Relaxed structures from a DFT study of Rh(C2H4)2Cp adsorbed on Rh(211) precovered with 7.9 NH per nm²

They can include metastable forms and reference structures, such as a clean host or a free molecule. Learned potentials proposed many of the starting structures, and made any amorphous part.

A slab (C9H27N14Rh121), relaxed in rev-vdW-DF2 with the first 60 atoms held:
171
Lattice="13.4753 0 0 -2.6951 13.2031 0 0 0 27.5" pbc="T T F"
Rh 6.738 0 6
Rh -0.27 1.32 6
Rh 6.199 2.641 6
Rh -0.808 3.961 6
Rh 5.66 5.281 6
Rh -1.347 6.601 6
Rh 5.121 7.922 6
Rh -1.887 9.242 6
Rh 4.582 10.562 6
Rh -2.426 11.883 6
Rh 2.156 0.44 6.778
Rh 8.624 1.76 6.778
Rh 1.617 3.081 6.778
Rh 8.085 4.401 6.778
Rh 1.078 5.721 6.778
Rh 7.546 7.042 6.778
Rh 0.539 8.362 6.778
Rh 7.007 9.682 6.778
Rh 0 11.002 6.778
Rh 6.468 12.323 6.778
Rh 11.05 0.88 7.556
Rh 4.043 2.2 7.556
Rh 10.511 3.521 7.556
Rh 3.504 4.841 7.556
Rh 9.972 6.161 7.556
Rh 2.965 7.482 7.556
Rh 9.433 8.802 7.556
Rh 2.426 10.122 7.556
Rh 8.894 11.443 7.556
Rh 1.887 12.763 7.556
Rh 0 0 8.334
Rh 6.468 1.32 8.334
Rh -0.539 2.641 8.334
Rh 5.929 3.961 8.334
Rh -1.078 5.281 8.334
Rh 5.39 6.601 8.334
Rh -1.617 7.922 8.334
Rh 4.851 9.242 8.334
Rh -2.156 10.562 8.334
Rh 4.312 11.883 8.334
Rh 8.894 0.44 9.112
Rh 1.887 1.76 9.112
Rh 8.355 3.081 9.112
Rh 1.347 4.401 9.112
Rh 7.816 5.721 9.112
Rh 0.808 7.042 9.112
Rh 7.277 8.362 9.112
Rh 0.27 9.682 9.112
Rh 6.738 11.002 9.112
Rh -0.269 12.323 9.112
Rh 4.312 0.88 9.89
Rh 10.78 2.2 9.89
Rh 3.773 3.521 9.89
Rh 10.241 4.841 9.89
Rh 3.234 6.161 9.89
Rh 9.702 7.482 9.89
Rh 2.695 8.802 9.89
Rh 9.163 10.122 9.89
Rh 2.156 11.443 9.89
Rh 8.624 12.763 9.89
Rh 6.738 0.003 10.629
Rh 12.653 3.958 10.643
Rh 5.644 5.277 10.636
Rh 11.588 9.237 10.625
Rh 13.19 1.323 10.677
Rh 6.186 2.644 10.669
Rh 12.111 6.598 10.672
Rh 5.1 7.916 10.676
Rh 4.572 10.566 10.669
Rh 11.042 11.884 10.663
Rh 2.157 0.446 11.389
Rh 8.604 1.767 11.427
Rh 8.067 4.401 11.431
Rh 1.052 5.719 11.433
Rh 7.516 7.039 11.412
Rh 0.522 8.357 11.431
Rh 7.003 9.683 11.388
Rh -0.022 11.003 11.407
Rh 1.591 3.058 11.46
Rh 6.452 12.304 11.454
Rh 9.985 6.159 12.149
Rh 11.059 0.877 12.18
Rh 4.044 2.206 12.171
Rh 10.48 3.521 12.163
Rh 3.481 4.832 12.151
Rh 2.96 7.484 12.191
Rh 9.405 8.799 12.175
Rh 2.441 10.121 12.16
Rh 8.897 11.447 12.177
Rh 1.86 12.767 12.176
Rh 6.496 1.334 13.032
Rh -1.603 7.919 13.036
Rh -2.137 10.519 13.002
Rh 4.301 11.92 13.021
Rh 12.884 2.667 13.075
Rh 5.912 3.954 13.078
Rh 12.381 5.294 13.09
Rh 5.364 6.561 13.054
Rh 4.779 9.223 13.066
Rh 10.72 13.188 13.061
Rh 8.923 0.459 13.723
Rh 1.355 4.395 13.748
Rh 7.86 5.764 13.709
Rh 7.266 8.357 13.745
Rh 0.297 9.739 13.728
Rh -0.284 12.321 13.75
Rh 8.284 3.089 13.799
Rh 0.777 7.039 13.767
Rh 1.845 1.746 13.889
Rh 6.681 10.978 13.913
Rh 4.392 0.885 14.536
Rh 9.236 10.113 14.532
Rh 2.191 11.498 14.544
N 12.158 3.887 14.578
N 5.18 5.186 14.572
Rh 9.738 7.529 14.555
Rh 2.651 8.84 14.609
N 11.015 9.117 14.601
Rh 8.621 12.76 14.592
N 3.469 13.081 14.603
N 1.012 0.125 14.685
Rh 10.775 2.257 14.713
Rh 3.82 3.551 14.704
Rh 10.242 4.864 14.715
Rh 3.257 6.163 14.711
N 5.857 9.35 14.682
H 6.773 -0.001 15.422
N 9.932 0.655 15.434
H -0.716 3.994 15.403
H 5.793 5.332 15.385
N 8.822 6.053 15.407
N 1.821 7.276 15.432
H -1.85 9.251 15.417
N 1.282 10.033 15.439
N 3.063 1.918 15.48
N 9.268 3.31 15.489
N 2.307 4.59 15.486
N 7.921 11.154 15.499
H 0.658 0.026 15.646
H 5.521 9.237 15.649
H 8.37 5.975 16.337
H 9.526 0.566 16.374
H 2.685 1.799 16.427
H 8.889 3.243 16.441
H 1.903 4.503 16.429
H 1.419 7.187 16.374
H 0.882 9.987 16.384
H 7.554 11.035 16.451
H 6.665 3.647 16.553
H 5.615 7.127 16.644
H 7.261 7.925 16.806
C 6.414 7.459 17.317
H 4.44 4.869 17.481
C 6.466 3.904 17.594
H 9.076 7.517 17.965
C 5.277 4.536 18.095
H 9.685 5.811 18.239
C 8.985 6.594 18.546
Rh 6.976 5.864 18.624
H 8.284 3.178 18.705
C 7.298 3.642 18.72
C 6.099 7.799 18.658
H 5.064 7.741 19.007
H 6.71 8.534 19.189
C 5.336 4.562 19.53
C 6.588 4.03 19.914
C 8.512 6.644 19.88
H 4.572 4.954 20.196
H 8.25 7.598 20.34
H 8.822 5.875 20.593
H 6.96 3.935 20.931

A slab (C9H27N14Rh121), relaxed in rev-vdW-DF2 with the first 60 atoms held:
171
Lattice="13.4753 0 0 -2.6951 13.2031 0 0 0 27.5" pbc="T T F"
Rh 6.738 0 6
Rh -0.27 1.32 6
Rh 6.199 2.641 6
Rh -0.808 3.961 6
Rh 5.66 5.281 6
Rh -1.347 6.601 6
Rh 5.121 7.922 6
Rh -1.887 9.242 6
Rh 4.582 10.562 6
Rh -2.426 11.883 6
Rh 2.156 0.44 6.778
Rh 8.624 1.76 6.778
Rh 1.617 3.081 6.778
Rh 8.085 4.401 6.778
Rh 1.078 5.721 6.778
Rh 7.546 7.042 6.778
Rh 0.539 8.362 6.778
Rh 7.007 9.682 6.778
Rh 0 11.002 6.778
Rh 6.468 12.323 6.778
Rh 11.05 0.88 7.556
Rh 4.043 2.2 7.556
Rh 10.511 3.521 7.556
Rh 3.504 4.841 7.556
Rh 9.972 6.161 7.556
Rh 2.965 7.482 7.556
Rh 9.433 8.802 7.556
Rh 2.426 10.122 7.556
Rh 8.894 11.443 7.556
Rh 1.887 12.763 7.556
Rh 0 0 8.334
Rh 6.468 1.32 8.334
Rh -0.539 2.641 8.334
Rh 5.929 3.961 8.334
Rh -1.078 5.281 8.334
Rh 5.39 6.601 8.334
Rh -1.617 7.922 8.334
Rh 4.851 9.242 8.334
Rh -2.156 10.562 8.334
Rh 4.312 11.883 8.334
Rh 8.894 0.44 9.112
Rh 1.887 1.76 9.112
Rh 8.355 3.081 9.112
Rh 1.347 4.401 9.112
Rh 7.816 5.721 9.112
Rh 0.808 7.042 9.112
Rh 7.277 8.362 9.112
Rh 0.27 9.682 9.112
Rh 6.738 11.002 9.112
Rh -0.269 12.323 9.112
Rh 4.312 0.88 9.89
Rh 10.78 2.2 9.89
Rh 3.773 3.521 9.89
Rh 10.241 4.841 9.89
Rh 3.234 6.161 9.89
Rh 9.702 7.482 9.89
Rh 2.695 8.802 9.89
Rh 9.163 10.122 9.89
Rh 2.156 11.443 9.89
Rh 8.624 12.763 9.89
Rh 6.739 0.002 10.629
Rh 12.651 3.958 10.645
Rh 5.644 5.277 10.637
Rh 11.588 9.237 10.625
Rh 13.189 1.323 10.679
Rh 6.188 2.645 10.667
Rh 12.111 6.598 10.672
Rh 5.101 7.915 10.677
Rh 4.572 10.565 10.67
Rh 11.042 11.883 10.664
Rh 2.158 0.444 11.384
Rh 8.605 1.767 11.424
Rh 8.065 4.405 11.434
Rh 1.051 5.718 11.433
Rh 7.515 7.037 11.416
Rh 0.523 8.357 11.431
Rh 7.003 9.682 11.39
Rh -0.022 11.001 11.403
Rh 1.589 3.06 11.455
Rh 6.452 12.303 11.454
Rh 9.985 6.16 12.15
Rh 11.058 0.877 12.182
Rh 4.046 2.207 12.169
Rh 10.478 3.522 12.164
Rh 3.481 4.831 12.153
Rh 2.96 7.482 12.191
Rh 9.404 8.799 12.176
Rh 2.442 10.119 12.16
Rh 8.896 11.447 12.177
Rh 1.864 12.766 12.174
Rh 6.497 1.334 13.024
Rh -1.601 7.919 13.037
Rh -2.135 10.518 13.004
Rh 4.3 11.919 13.024
Rh 12.88 2.668 13.081
Rh 5.908 3.954 13.081
Rh 12.379 5.294 13.093
Rh 5.364 6.557 13.06
Rh 4.782 9.221 13.068
Rh 10.714 13.185 13.07
Rh 8.919 0.46 13.719
Rh 7.868 5.769 13.718
Rh 0.298 9.736 13.729
Rh -0.271 12.319 13.739
Rh 8.278 3.092 13.794
Rh 1.354 4.392 13.751
Rh 0.776 7.037 13.765
Rh 7.267 8.352 13.752
Rh 1.858 1.752 13.853
Rh 6.675 10.973 13.921
Rh 4.397 0.881 14.529
Rh 9.233 10.117 14.526
Rh 2.192 11.489 14.549
N 12.149 3.892 14.582
N 5.176 5.177 14.577
Rh 9.747 7.537 14.553
Rh 2.653 8.832 14.605
N 11.018 9.129 14.601
Rh 8.611 12.763 14.592
N 3.469 13.072 14.605
N 1.042 0.139 14.662
Rh 10.762 2.263 14.709
Rh 3.82 3.547 14.732
Rh 10.238 4.866 14.727
Rh 3.251 6.151 14.712
N 5.856 9.337 14.691
N 9.92 0.66 15.434
H -0.733 4.011 15.413
H 5.78 5.314 15.395
N 8.83 6.072 15.43
N 1.817 7.27 15.429
H -1.858 9.268 15.425
N 1.287 10.018 15.443
H 4.079 13.197 15.421
N 3.052 1.9 15.459
N 9.251 3.313 15.487
N 2.297 4.585 15.494
N 7.921 11.154 15.502
H 5.501 9.22 15.65
H 0.796 0.059 15.662
H 9.501 0.581 16.37
H 2.636 1.702 16.38
H 8.851 3.228 16.431
H 1.896 4.52 16.439
H 8.43 6.02 16.374
H 1.415 7.184 16.371
H 0.884 9.939 16.385
H 0.379 2.2 16.492
H 7.554 11.029 16.454
H -0.785 11.391 16.662
H 10.865 11.555 16.732
H 12.004 0.421 17.284
C -1.667 11.549 17.291
C 0.21 1.88 17.521
H 0.93 12.274 17.707
H 3.776 0.882 17.872
C 12.693 0.941 17.951
C 0.636 13.167 18.267
Rh 1.217 0.102 18.507
C 0.917 2.298 18.69
H 1.747 3.002 18.722
C -1.672 11.192 18.661
H -0.787 10.727 19.105
H 10.864 10.918 19.149
C 12.716 0.866 19.386
C 0.31 13.082 19.643
C 0.291 1.694 19.843
H 12.065 0.255 20.005
H 0.367 12.132 20.177
H 3.142 0.757 20.281
H 0.589 1.841 20.878

A slab (C9H27N14Rh121), relaxed in rev-vdW-DF2 with the first 60 atoms held:
171
Lattice="13.4753 0 0 -2.6951 13.2031 0 0 0 27.5" pbc="T T F"
Rh 6.738 0 6
Rh -0.27 1.32 6
Rh 6.199 2.641 6
Rh -0.808 3.961 6
Rh 5.66 5.281 6
Rh -1.347 6.601 6
Rh 5.121 7.922 6
Rh -1.887 9.242 6
Rh 4.582 10.562 6
Rh -2.426 11.883 6
Rh 2.156 0.44 6.778
Rh 8.624 1.76 6.778
Rh 1.617 3.081 6.778
Rh 8.085 4.401 6.778
Rh 1.078 5.721 6.778
Rh 7.546 7.042 6.778
Rh 0.539 8.362 6.778
Rh 7.007 9.682 6.778
Rh 0 11.002 6.778
Rh 6.468 12.323 6.778
Rh 11.05 0.88 7.556
Rh 4.043 2.2 7.556
Rh 10.511 3.521 7.556
Rh 3.504 4.841 7.556
Rh 9.972 6.161 7.556
Rh 2.965 7.482 7.556
Rh 9.433 8.802 7.556
Rh 2.426 10.122 7.556
Rh 8.894 11.443 7.556
Rh 1.887 12.763 7.556
Rh 0 0 8.334
Rh 6.468 1.32 8.334
Rh -0.539 2.641 8.334
Rh 5.929 3.961 8.334
Rh -1.078 5.281 8.334
Rh 5.39 6.601 8.334
Rh -1.617 7.922 8.334
Rh 4.851 9.242 8.334
Rh -2.156 10.562 8.334
Rh 4.312 11.883 8.334
Rh 8.894 0.44 9.112
Rh 1.887 1.76 9.112
Rh 8.355 3.081 9.112
Rh 1.347 4.401 9.112
Rh 7.816 5.721 9.112
Rh 0.808 7.042 9.112
Rh 7.277 8.362 9.112
Rh 0.27 9.682 9.112
Rh 6.738 11.002 9.112
Rh -0.269 12.323 9.112
Rh 4.312 0.88 9.89
Rh 10.78 2.2 9.89
Rh 3.773 3.521 9.89
Rh 10.241 4.841 9.89
Rh 3.234 6.161 9.89
Rh 9.702 7.482 9.89
Rh 2.695 8.802 9.89
Rh 9.163 10.122 9.89
Rh 2.156 11.443 9.89
Rh 8.624 12.763 9.89
Rh -0.255 1.328 10.632
Rh -0.787 3.96 10.616
Rh 11.574 9.242 10.635
Rh 6.189 2.634 10.693
Rh 5.649 5.275 10.661
Rh 12.105 6.603 10.66
Rh 5.099 7.91 10.681
Rh 4.56 10.56 10.672
Rh 11.044 11.877 10.664
Rh 4.031 13.2 10.69
Rh 2.145 0.432 11.403
Rh 8.635 1.751 11.404
Rh 1.614 3.074 11.44
Rh 8.078 4.413 11.421
Rh 1.054 5.723 11.408
Rh 7.521 7.029 11.448
Rh 0.507 8.344 11.415
Rh 6.987 9.675 11.388
Rh 6.449 12.319 11.434
Rh -0.026 11.007 11.454
Rh 3.484 4.816 12.136
Rh 2.391 10.135 12.128
Rh 11.067 0.882 12.185
Rh 4.017 2.174 12.19
Rh 10.533 3.514 12.18
Rh 9.979 6.169 12.188
Rh 2.907 7.471 12.164
Rh 9.414 8.788 12.169
Rh 8.895 11.461 12.167
Rh 1.849 12.766 12.204
Rh 12.926 2.67 12.958
Rh 12.379 5.296 13.011
Rh 11.303 10.516 13.002
Rh 10.715 13.197 13.004
Rh 5.908 3.965 13.14
Rh 5.41 6.592 13.088
Rh 11.845 7.926 13.08
Rh 4.826 9.222 13.074
Rh 4.284 11.844 13.135
Rh 6.413 1.294 13.204
Rh 8.461 3.108 13.738
Rh 0.753 7.009 13.727
Rh 7.321 8.38 13.748
Rh 0.271 9.629 13.725
Rh 6.808 10.997 13.724
Rh 9.043 0.48 13.834
Rh 1.81 1.805 13.831
Rh 1.212 4.423 13.761
Rh 7.933 5.769 13.862
Rh -0.349 12.27 13.881
Rh 10.259 4.802 14.439
N 7.266 0.044 14.492
N 6.719 2.779 14.496
N 0.928 0.239 14.642
Rh 4.234 0.868 14.624
Rh 10.956 2.342 14.568
N 5.109 5.127 14.596
Rh 3.241 6.195 14.561
N 4.484 7.792 14.618
Rh 2.706 8.776 14.592
N 11.034 9.158 14.604
Rh 9.203 10.071 14.644
N 4.008 10.495 14.618
Rh 3.675 3.626 14.7
Rh 9.769 7.476 14.658
Rh 8.709 12.739 14.674
Rh 2.096 11.303 14.764
N 7.305 9.781 15.178
N 2.2 4.767 15.427
H 5.654 5.284 15.45
H 5.088 7.909 15.441
H -1.823 9.333 15.408
H 4.616 10.581 15.443
N 10.137 0.806 15.462
N 2.932 2.03 15.503
H 6.373 2.739 15.467
N 1.174 9.655 15.488
N 0.792 12.508 15.527
H 4.227 13.139 15.458
H 0.55 0.252 15.6
Rh 12.185 5.979 15.715
N 9.674 11.56 15.836
C 8.099 5.614 16.009
H 10.691 11.657 16.014
H 7.011 9.803 16.165
H 0.163 3.921 16.258
C 9.344 4.876 16.337
H 7.149 5.164 16.338
C 8.386 7.016 16.325
H 2.493 1.938 16.429
C 11.788 2.896 16.439
H 1.803 4.759 16.372
H 1.181 7.157 16.385
H 0.806 9.496 16.434
H 9.867 0.755 16.455
H 7.607 7.759 16.474
H 0.367 12.457 16.462
H 12.422 1.997 16.575
C 12.628 4.119 16.636
H 9.255 3.862 16.731
C 9.721 7.148 16.805
C 10.342 5.814 16.919
H -0.958 8.393 16.888
C 0.397 6.707 16.996
H 10.953 2.841 17.155
C -0.785 7.387 17.286
H 10.078 8.025 17.346
H -0.811 4.389 17.708
H 0.725 5.91 17.672
H 10.789 5.529 17.88
H -1.341 7.165 18.201

A slab (C9H27N14Rh121), relaxed in rev-vdW-DF2 with the first 60 atoms held:
171
Lattice="13.4753 0 0 -2.6951 13.2031 0 0 0 27.5" pbc="T T F"
Rh 6.738 0 6
Rh -0.27 1.32 6
Rh 6.199 2.641 6
Rh -0.808 3.961 6
Rh 5.66 5.281 6
Rh -1.347 6.601 6
Rh 5.121 7.922 6
Rh -1.887 9.242 6
Rh 4.582 10.562 6
Rh -2.426 11.883 6
Rh 2.156 0.44 6.778
Rh 8.624 1.76 6.778
Rh 1.617 3.081 6.778
Rh 8.085 4.401 6.778
Rh 1.078 5.721 6.778
Rh 7.546 7.042 6.778
Rh 0.539 8.362 6.778
Rh 7.007 9.682 6.778
Rh 0 11.002 6.778
Rh 6.468 12.323 6.778
Rh 11.05 0.88 7.556
Rh 4.043 2.2 7.556
Rh 10.511 3.521 7.556
Rh 3.504 4.841 7.556
Rh 9.972 6.161 7.556
Rh 2.965 7.482 7.556
Rh 9.433 8.802 7.556
Rh 2.426 10.122 7.556
Rh 8.894 11.443 7.556
Rh 1.887 12.763 7.556
Rh 0 0 8.334
Rh 6.468 1.32 8.334
Rh -0.539 2.641 8.334
Rh 5.929 3.961 8.334
Rh -1.078 5.281 8.334
Rh 5.39 6.601 8.334
Rh -1.617 7.922 8.334
Rh 4.851 9.242 8.334
Rh -2.156 10.562 8.334
Rh 4.312 11.883 8.334
Rh 8.894 0.44 9.112
Rh 1.887 1.76 9.112
Rh 8.355 3.081 9.112
Rh 1.347 4.401 9.112
Rh 7.816 5.721 9.112
Rh 0.808 7.042 9.112
Rh 7.277 8.362 9.112
Rh 0.27 9.682 9.112
Rh 6.738 11.002 9.112
Rh -0.269 12.323 9.112
Rh 4.312 0.88 9.89
Rh 10.78 2.2 9.89
Rh 3.773 3.521 9.89
Rh 10.241 4.841 9.89
Rh 3.234 6.161 9.89
Rh 9.702 7.482 9.89
Rh 2.695 8.802 9.89
Rh 9.163 10.122 9.89
Rh 2.156 11.443 9.89
Rh 8.624 12.763 9.89
Rh 6.218 2.648 10.643
Rh 12.646 3.953 10.643
Rh 5.115 7.921 10.623
Rh 11.043 11.886 10.644
Rh 13.188 1.319 10.678
Rh 5.647 5.284 10.657
Rh 12.109 6.58 10.661
Rh 11.571 9.251 10.664
Rh 4.575 10.566 10.674
Rh 4.036 13.2 10.662
Rh 2.152 0.448 11.425
Rh 1.611 3.089 11.409
Rh 8.071 4.409 11.427
Rh 1.034 5.731 11.444
Rh 7.53 7.036 11.421
Rh 0.538 8.364 11.394
Rh 6.985 9.673 11.399
Rh 6.469 12.32 11.41
Rh 8.614 1.746 11.451
Rh -0.022 10.991 11.453
Rh 2.931 7.478 12.136
Rh 11.019 0.857 12.189
Rh 4.084 2.209 12.172
Rh 10.482 3.521 12.187
Rh 3.521 4.821 12.194
Rh 9.944 6.175 12.223
Rh 9.431 8.793 12.195
Rh 2.42 10.119 12.186
Rh 8.864 11.436 12.191
Rh 1.911 12.782 12.182
Rh 6.46 1.358 13.041
Rh 5.389 6.601 13.034
Rh 11.795 7.904 12.96
Rh 4.806 9.198 13.03
Rh 11.3 10.581 13.019
Rh 4.253 11.862 13.044
Rh 12.908 2.658 13.123
Rh 5.954 3.971 13.054
Rh 12.382 5.229 13.06
Rh -2.685 13.183 13.105
Rh 8.299 3.077 13.72
Rh 1.418 4.467 13.684
Rh 7.301 8.324 13.703
Rh -0.19 12.348 13.742
Rh 2.002 1.882 13.834
Rh 7.78 5.725 13.779
Rh 0.22 9.684 13.847
Rh 6.729 10.934 13.806
Rh 8.851 0.412 13.872
Rh 0.687 6.996 13.95
N 0.228 1.428 14.436
Rh 3.221 6.197 14.446
Rh 10.713 2.216 14.524
N 4.642 7.82 14.545
Rh 4.389 0.987 14.575
N 11.998 3.886 14.646
Rh 10.157 4.814 14.553
Rh 9.647 7.457 14.595
N -0.755 8.171 14.636
Rh 2.185 11.463 14.585
N 10.621 11.709 14.566
Rh 3.92 3.73 14.656
Rh 2.75 8.77 14.724
N 5.32 11.991 14.674
Rh 8.698 12.7 14.755
Rh 9.191 10.161 14.868
N 7.31 9.609 15.181
H -0.155 1.335 15.391
H 5.227 7.936 15.384
H -2.254 11.836 15.397
N 0.856 12.634 15.438
N 10.016 0.66 15.494
N 3.059 2.187 15.46
H 12.601 3.983 15.477
N 1.882 7.13 15.548
H -1.359 8.306 15.492
N 1.385 9.929 15.475
Rh 6.356 2.912 15.592
H 5.012 11.84 15.646
C 7.454 5.816 15.868
N 10.325 8.809 15.868
H 6.693 0.247 15.983
H 6.46 6.233 16.069
H 6.957 9.642 16.149
C 8.631 6.646 16.268
H 9.647 0.47 16.434
H 2.741 2.118 16.439
C 7.71 4.433 16.401
H 0.984 9.852 16.418
N 8.733 11.471 16.36
H 0.466 12.573 16.39
C 9.216 4.362 16.452
H 1.583 7.008 16.524
C 4.054 4.488 16.632
C 9.715 5.7 16.561
C 6.424 1.029 16.691
H 4.357 5.544 16.655
H 9.961 8.708 16.833
H 8.437 1.816 16.875
H 9.722 3.53 16.947
H 8.453 7.513 16.921
H 9.627 11.648 16.86
H 3.029 4.379 17.023
H 10.626 5.984 17.091
C 7.4 1.901 17.191
C 5.061 3.577 17.198
H 5.518 0.837 17.269
H 7.373 4.394 17.455
H 4.627 2.659 17.621
H 5.73 4.043 17.934
H 7.245 2.402 18.149

A slab (C9H27N14Rh121), relaxed in rev-vdW-DF2 with the first 60 atoms held:
171
Lattice="13.4753 0 0 -2.6951 13.2031 0 0 0 27.5" pbc="T T F"
Rh 6.738 0 6
Rh -0.27 1.32 6
Rh 6.199 2.641 6
Rh -0.808 3.961 6
Rh 5.66 5.281 6
Rh -1.347 6.601 6
Rh 5.121 7.922 6
Rh -1.887 9.242 6
Rh 4.582 10.562 6
Rh -2.426 11.883 6
Rh 2.156 0.44 6.778
Rh 8.624 1.76 6.778
Rh 1.617 3.081 6.778
Rh 8.085 4.401 6.778
Rh 1.078 5.721 6.778
Rh 7.546 7.042 6.778
Rh 0.539 8.362 6.778
Rh 7.007 9.682 6.778
Rh 0 11.002 6.778
Rh 6.468 12.323 6.778
Rh 11.05 0.88 7.556
Rh 4.043 2.2 7.556
Rh 10.511 3.521 7.556
Rh 3.504 4.841 7.556
Rh 9.972 6.161 7.556
Rh 2.965 7.482 7.556
Rh 9.433 8.802 7.556
Rh 2.426 10.122 7.556
Rh 8.894 11.443 7.556
Rh 1.887 12.763 7.556
Rh 0 0 8.334
Rh 6.468 1.32 8.334
Rh -0.539 2.641 8.334
Rh 5.929 3.961 8.334
Rh -1.078 5.281 8.334
Rh 5.39 6.601 8.334
Rh -1.617 7.922 8.334
Rh 4.851 9.242 8.334
Rh -2.156 10.562 8.334
Rh 4.312 11.883 8.334
Rh 8.894 0.44 9.112
Rh 1.887 1.76 9.112
Rh 8.355 3.081 9.112
Rh 1.347 4.401 9.112
Rh 7.816 5.721 9.112
Rh 0.808 7.042 9.112
Rh 7.277 8.362 9.112
Rh 0.27 9.682 9.112
Rh 6.738 11.002 9.112
Rh -0.269 12.323 9.112
Rh 4.312 0.88 9.89
Rh 10.78 2.2 9.89
Rh 3.773 3.521 9.89
Rh 10.241 4.841 9.89
Rh 3.234 6.161 9.89
Rh 9.702 7.482 9.89
Rh 2.695 8.802 9.89
Rh 9.163 10.122 9.89
Rh 2.156 11.443 9.89
Rh 8.624 12.763 9.89
Rh -1.335 6.6 10.643
Rh 5.111 7.916 10.646
Rh -1.888 9.25 10.646
Rh 11.033 11.882 10.65
Rh 6.717 0.003 10.663
Rh 13.193 1.314 10.664
Rh 6.205 2.632 10.659
Rh 12.659 3.953 10.655
Rh 5.656 5.271 10.675
Rh 4.567 10.566 10.664
Rh 2.14 0.437 11.424
Rh 8.599 1.738 11.416
Rh 1.611 3.078 11.416
Rh 8.086 4.391 11.41
Rh 1.06 5.705 11.415
Rh 7.548 7.046 11.404
Rh 0.512 8.353 11.395
Rh 6.989 9.697 11.418
Rh -0.009 10.997 11.404
Rh 6.443 12.314 11.453
Rh 4.023 2.209 12.148
Rh 1.86 12.742 12.148
Rh 11.022 0.879 12.175
Rh 10.556 3.54 12.211
Rh 3.443 4.832 12.198
Rh 9.991 6.171 12.209
Rh 2.942 7.471 12.188
Rh 9.452 8.786 12.209
Rh 2.426 10.106 12.165
Rh 8.878 11.451 12.179
Rh 12.899 2.66 13.039
Rh 12.387 5.29 13.005
Rh 11.838 7.924 13.046
Rh 4.793 9.268 13.026
Rh -2.137 10.588 13.029
Rh 4.293 11.895 13.031
Rh 6.387 1.276 13.129
Rh 5.908 3.892 13.114
Rh 5.328 6.543 13.136
Rh 10.734 13.176 13.132
Rh 8.442 3.082 13.679
Rh 7.908 5.712 13.71
Rh 0.764 7.013 13.709
Rh 0.228 9.648 13.666
Rh -0.203 12.279 13.723
Rh 1.93 1.782 13.809
Rh 7.318 8.37 13.804
Rh 8.887 0.464 13.874
Rh 1.209 4.436 13.866
Rh 6.668 10.99 13.915
N 0.131 1.46 14.414
N 5.468 8.041 14.413
N 6.164 5.321 14.452
Rh 3.06 6.139 14.526
Rh 2.647 8.75 14.463
Rh 10.768 2.232 14.623
N 5.641 2.525 14.63
Rh 10.287 4.857 14.551
Rh 9.683 7.446 14.586
Rh 9.245 10.115 14.568
N 10.492 11.682 14.645
N 3.541 12.937 14.625
Rh 3.747 3.498 14.652
Rh 2.181 11.376 14.677
Rh 8.641 12.711 14.75
Rh 4.317 0.821 14.886
N 8.899 1.957 15.23
N 7.459 9.706 15.241
N 6.773 12.399 15.275
H -0.283 1.378 15.383
H 5.721 5.258 15.395
H 5.169 8.001 15.396
H 4.146 13.069 15.447
H 6.239 2.667 15.455
H -2.361 11.799 15.457
N 0.658 12.358 15.485
N 2.839 1.991 15.561
Rh -1.221 6.924 15.572
H -0.344 9.609 15.658
H -0.38 3.72 15.837
C 0.493 4.389 15.843
N 3.161 10.047 15.766
N 3.8 5.047 15.93
H 4.172 10.254 15.877
N 11.597 1.083 16
H 8.562 1.877 16.202
C -0.063 8.669 16.184
H 7.133 9.595 16.21
H 6.421 12.364 16.242
H 1.348 3.88 16.333
C 9.011 5.072 16.306
C 8.638 6.501 16.322
H 1.009 8.479 16.271
H 8.27 4.275 16.356
H 7.604 6.84 16.375
H 0.255 12.227 16.422
H 2.366 1.921 16.473
C 0.2 5.679 16.534
H 1.11 6.283 16.694
H 3.252 4.958 16.803
C 10.367 4.966 16.75
C 9.755 7.238 16.808
H 11.014 0.991 16.851
H 10.829 4.056 17.133
C 10.853 6.301 17.11
H 9.68 8.233 17.244
C -0.907 8.26 17.225
H 11.655 8.819 17.436
H -0.276 5.484 17.514
H 11.38 6.391 18.063
H -0.473 7.732 18.079
